Q: What does DFT (r2SCAN) give for B2 TiRu?
A: The near-Fermi-level density of states (DOS, window half-width ≈ 0.2 eV) is 0.232 states/eV per atom and the average band velocity magnitude at EF is 6.952 10⁵ m/s.

Q: What does PBEsol+D3 give for a (100)-oriented surface of Al2Cu (C2/m, No. 12) (film 6.7 angstroms in thickness)?
A: The near-Fermi-level density of states (DOS, window half-width ≈ 0.2 eV) is 0.506 states/eV per atom.

Q: What does DFT (LDA) give for a (001) film of Fe (about 10 Å thick)?
A: The near-Fermi-level density of states (DOS, window half-width ≈ 0.2 eV) is 1.230 states/eV per atom, the spin polarization near the Fermi level is -18.17 % and the largest atomic spin magnetic moment is 2.895 μ_B.

Q: What does r2SCAN+SOC give for a (010)-oriented surface of CaPtGa (Pnma, No. 62) (film 4.4 angstroms in thickness) (remark: doubtful)?
A: The near-Fermi-level density of states (DOS, window half-width ≈ 0.2 eV) is 0.341 states/eV per atom.

Task: estimate the DFT (PBE) result for a freestanding sheet of PdTaNbS6 (Cm, No. 8) (1 ML).
Answer: near-Fermi-level density of states (DOS, window half-width ≈ 0.2 eV) 0.161 states/eV per atom

Q: What does DFT (PBE) give for a (110)-oriented surface of MnFe (P4/mmm, No. 123) (film 6.9 angstroms in thickness) (remark: doubtful)?
A: The near-Fermi-level density of states (DOS, window half-width ≈ 0.2 eV) is 1.744 states/eV per atom.

Task: estimate the BLYP result for a (100)-oriented surface of LiSc (P4/nmm, No. 129) (film 6.4 angstroms in thickness).
Answer: near-Fermi-level density of states (DOS, window half-width ≈ 0.2 eV) 1.065 states/eV per atom

Q: What does DFT (r2SCAN) give for Al3Sn (I4/mmm)?
A: The near-Fermi-level density of states (DOS, window half-width ≈ 0.2 eV) is 0.398 states/eV per atom and the average band velocity magnitude at EF is 14.04 10⁵ m/s.